Simulation summary

Co8Hf (I4/mmm) was studied in PBEsol+DMFT, where its calculated band gap equals 0.00 eV.

InNiSc2O6 (R3) was studied in HSE12s, where its calculated band gap equals 0.00 eV.

Within DFT-HSE06, Ta2VScO8 (P2) (biaxial ε_∥ = -1.5%, (001) plane) is found to have a calculated band gap of 2.83 eV.

AlIn3ScN5 (Imm2) (biaxial ε_∥ = +1%, (001) plane) was studied in DSH, where its calculated band gap equals 1.78 eV.

Within DFT (LDA), Tl5CoFe4 (P4/mmm) is found to have a calculated band gap of 0.00 eV.

ZnSnPb2S4 (Pm) (at p = 4 GPa) was studied in GLLB-SC, where its calculated band gap equals 1.63 eV.

Within PBEsol+SOC, Ru3Ge (P6_3/mmc) is found to have a calculated band gap of 0.00 eV.

Within DFT-HSE06, Ga6InP4Sb3 (Cm) (+1% [010] uniaxial strain) is found to have a calculated band gap of 0.80 eV.

TlY2CsTe4 (P-6m2) was studied in HSE12, where its calculated band gap equals 1.91 eV.

Within DFT-HSE06, AlB2-type MnB2 (P6/mmm) (+3.38% shear strain between [1-100] and [0001]) is found to have a calculated band gap of 0.00 eV. Measurements on unstrained MnB2 (P6/mmm) find a band gap of 0 eV (a metal, no gap).

Au2SrSe2 (C2/c) was studied in DD-r²SCANH, where its calculated band gap equals 1.18 eV.

Within DFT-PBEsol, AlGaN2 (Cm) ((001)-plane biaxial strain: -2.4%, cell clamped out of plane) is found to have a calculated band gap of 3.22 eV.

Within DFT-HSE06, Ti5Ta (Amm2) is found to have a calculated band gap of 0.00 eV.

AgCuBa4Si6 (Fmm2) was studied in DFT-HSE06, where its calculated band gap equals 0.00 eV.

Within GW (G₀W₀@r²SCAN), Al2CF2 (R-3m) is found to have a calculated band gap of 3.11 eV.

IrBa3O6 (C2/m) (biaxial ε_∥ = +2.4%, (010) plane) was studied in PBEsol0, where its calculated band gap equals 2.33 eV.

Within DFT-HSE06, GeSe (germanium selenide) (P6_3/mmc) ((10-10)-plane biaxial strain: +2.4%, cell clamped out of plane) is found to have a calculated band gap of 0.00 eV. As measured, unstrained GeSe (orthorhombic) has a band gap of 1.2 eV (approximate value).

Within DFT-HSE06, Sn3As2Se6 (P-31m) is found to have a calculated band gap of 0.00 eV.

Al6P3AsSb2 (P3m1) (on the lattice of Ga6P3AsSb2) was studied in GW (G₀W₀@HSE06), where its calculated band gap equals 1.17 eV.

BaAuN (C2/c) was studied in HSE12s, where its calculated band gap equals 0.79 eV.

Within DFT-HSE06, Bi2Tl2Ca (Cmcm) is found to have a calculated band gap of 0.00 eV.

Within DFT-HSE06, PdHfP (P-62m) (same cell size and shape as HfPdAs) is found to have a calculated band gap of 0.00 eV.

Lu2Sr2BaO6 (I4/mmm) (same cell size and shape as BaSr2Sc2O6) was studied in DFT-HSE06, where its calculated band gap equals 4.00 eV.

Cu2ZnSiSe2Te2 (C2) was studied in PBE0, where its calculated band gap equals 2.02 eV.

Within DFT-r2SCAN, ZrHf3N4 (Pm-3m) is found to have a calculated band gap of 0.00 eV.

Sn2MgSe3 (C2/m) (ordered variant in C2/m) was studied in CAM-B3LYP, where its calculated band gap equals 3.07 eV.

Within DFT-r2SCAN, AlB2-type niobium diboride (P6/mmm) (biaxial ε_∥ = +3.6%, (10-10) plane) is found to have a calculated band gap of 0.00 eV. As measured, unstrained NbB2 (AlB2 type, P6/mmm) has a band gap of 0 eV (a metal, no gap).

AlGa2AsN2 (C222_1) was studied in rev-vdW-DF2, where its calculated band gap equals 0.73 eV.

SiSn (I-4) (biaxial ε_∥ = +1.6%, (001) plane) was studied in DFT-HSE06, where its calculated band gap equals 0.92 eV.

Within OFR2, Co6SiGe3 (Cm) (-3.6% [001] uniaxial strain) is found to have a calculated band gap of 0.00 eV.

Within DFT-PBEsol, Pt3Fe4 (R3) is found to have a calculated band gap of 0.00 eV.

Within DFT-r2SCAN, NbLa4As2Te (P2/m) (same cell size and shape as La4SbAs2Te) is found to have a calculated band gap of 0.00 eV.